DFT results

When AuVO3 (Cm) is calculated with optB88-vdW, the hole mass (harmonic mean over directions) is 1.006 m_e.
We ran r²SCAN on Ba2AlNbO6 (Fm-3m) (uniaxial ε_[111] = +3%, ε_⊥ = 0) and found that its energy relative to the unstrained cell is 12.06 meV/atom and its uniaxial stress, positive in tension is 9.860 GPa.
We ran GGA-PBEsol on Sc6Bi2SbS3 (C2/m) (uniaxially strained by +0.8% along [010]) (remark: without LO-TO splitting) and found that its top optical phonon is 314 cm⁻¹.
When ordered Ba0.5Sr0.5NiSi (P4mm) is calculated with HSE06, the density of states within about 0.2 eV of the Fermi level is 0.513 states/eV per atom, the shear modulus (Hill average) is 16.92 GPa, the Young's modulus (Hill average) is 42.62 GPa, the elastic constant C11 is 81.16 GPa, the elastic constant C12 is 8.36 GPa and the elastic constant C13 is 18.56 GPa.
We ran PET-OMAD-S (machine-learned potential) on BaMgAl (I4/mmm) (uniaxially strained by +2% along [110]) and found that its lowest optical phonon at the zone centre (negative if imaginary) is 63.44 cm⁻¹.
When CaTiCu2 (P4/mmm) is calculated with HSE06 (remark: doubtful: it includes the strain energy of another functional's geometry), the energy of formation is 0.04 eV per atom.
When Hf2NbAg (P4/mmm) is calculated with r2SCAN+rVV10, the density of states within about 0.2 eV of the Fermi level is 0.960 states/eV per atom and the mean Fermi velocity is 3.947 10⁵ m/s.
We ran GGA-PBEsol on IrRhPt10 (C2/m) (+1.5% biaxial strain in the (001) plane) and found that its volume is 15.0 Å³ per atom.
When Zr3AgAu5Al3 (Imm2) is calculated with PET-OMat-S (machine-learned potential) (remark: without LO-TO splitting), the top optical phonon is 235 cm⁻¹.
We ran GGA-PBEsol on GaSnO2 (R-3m) (remark: doubtful) and found that its Drude plasma energy (along c) is 1.941 eV and its resistivity times mean free path, ρλ (along c) is 140.4 10⁻¹⁶ Ω m².
We ran rSCAN on HfAlSi (P3212) and found that its density of states within about 0.2 eV of the Fermi level is 0.679 states/eV per atom.
We ran revM06 on MgSc2O4 (Fd-3m) and found that its computed smallest direct gap is 7.845 eV.